- S substituting for Co at the Σ5 (310)[001] symmetric tilt grain boundary in fluorite CoSi2, 1.12 solute atoms per nm²: RPBE (remark: not checked against measurements; a lower structure may exist; a lower, rearranged form isn't counted) segregation energy at the most favourable site relative to the corresponding bulk CoSi2 site, negative if bound -0.43 eV